Computed values

r2SCAN run on ordered Sn0.75Ge0.25O2 (C222, no. 21) finished: calculated widest gap near the Fermi level = 2.158 eV, calculated gap between filled and empty levels = 2.158 eV
r2SCAN run on Ni4GeSi (Pmn21), (100) surface, 5.6 Å film (remark: doubtful: it includes the strain energy of another functional's geometry) finished: surface energy = 1.94 J/m²
r2SCAN run on Au5Ag4 (I4/mmm), neutral Ag vacancy, 27-atom cell finished: mean outward shift of the defect site's first shell of neighbours = -0.041 Å, largest shift of a host atom = 0.067 Å
SCAN run on rutile IrO2 finished: density of states within about 0.4 eV of the Fermi level = 0.463 states/eV per atom
HSE03 run on Nb5Mo4 (I4/mmm) finished: calculated band gap = 0.00 eV
LDA run on Bi2Ti2O7 (C2/m, no. 12), (110) facet, 11.2-Å-thick slab finished: electron affinity = 4.22 eV
LDA run on ordered ZnS0.25Se0.75 (Cm, no. 8), neutral S-on-Se antisite (site 2 of 3), vs. pure elements, 32 atoms/cell (remark: doubtful: it includes the strain energy of another functional's geometry) finished: formation energy = -0.32 eV
WC run on L12 Pt3Sn (Pm-3m, no. 221) finished: density of states within about 0.4 eV of the Fermi level = 0.347 states/eV per atom
PBEsol run on MgCd2Sn2Se5 (Cm, no. 8), neutral missing Se atom (next to 3 Cd and 3 Mg), vs. pure elements, 30 atoms/cell (remark: doubtful: it relaxed to a cell whose proportions differ from the given one's by over 8%) finished: formation energy = 2.56 eV
HSE06 run on CaTiSb2 (R3m, no. 160), (11-20) facet, 6.0-Å-thick slab (remark: doubtful: this k-mesh is coarse for a metal) finished: ionization energy = 3.63 eV
PBEsol run on Fe2Co4SiGe3 (Pmm2, no. 25) finished: calculated band gap = 0.00 eV
HSE06+BSE run on HfSn2S6 (P-31m, no. 162), sheet, 1-layer slab finished: binding energy of the lowest direct exciton = 0.757 eV, energy of the lowest bright exciton = 1.365 eV